First-principles data

At the r2SCAN+U level, Cd₃Cu₂O₅ (Immm) shows a volume of 11.8 Å³/atom.
At the r2SCAN level, MgTa2O5 (Cmc21) shows a volume of 11.6 Å³/atom.
At the r2SCAN level, CoIr₃LaNi (P6̄m2) shows a density of 14.04 g/cm³, an energy above competing phases of 44 meV/atom, a cohesive energy of 6.16 eV/atom and a states at Fermi level of 0.73 per eV per atom.
At the rev-vdW-DF2 level, AgNb2Br2F12 (P-1) shows a largest atomic moment of 0.25 μB, a magnetisation of 0.00 T and a lead of parallel spins over the best other order of -13 meV per magnetic atom.
According to r2SCAN+rVV10, AsCsTe (I4̄) has a density of 3.97 g/cm³, an energy above competing phases of 119 meV/atom and a cohesive energy of 2.75 eV/atom.
At the r2SCAN level, C₂Er₂Lu (Fddd) shows a formation energy of -0.49 eV/atom.
According to r2SCAN, the (100) surface of Li5PS4Cl2 (Amm2) has a surface energy of 0.28 J/m2.
At the r2SCAN level, F₆TiV (Fm3̄m) shows a shear modulus of 46 GPa and a Young's modulus of 119 GPa.
According to HSE06, Br₂Ca₂S (Pnma) has a computed least direct gap of 3.65 eV.
According to r2SCAN, YMnZr2N4 (R3m) has a largest atomic moment of 3.60 μB, a magnetisation of 0.00 T, a size of the spin polarisation at Fermi level of 0.00 % and a lead of parallel spins over the best other order of -253 meV per magnetic atom.
According to r2SCAN, Ir₃Mn₅ (P4̄m2) has a density of 12.81 g/cm³, an energy above competing phases of 25 meV/atom, a cohesive energy of 5.08 eV/atom and a states at Fermi level of 0.55 per eV per atom.
At the r2SCAN+rVV10 level, GeN₂Yb (I4̄2d) shows a formation energy of -0.84 eV/atom.